crystal & symmetry & method & volume [Å³ per atom] \\
\hline
Ge$_2$SnS$_3$Se$_3$ & P3m1 & rev-vdW-DF2 & 22.5 \\
BeCd3S4 & I-42m & r2SCAN & 22.1 \\